Simulation summary

holmium orthovanadate in I4$_{1}$/amd, No. 141 by r²SCAN+rVV10 => ΔH$_{f}$ -3.36 eV atom⁻¹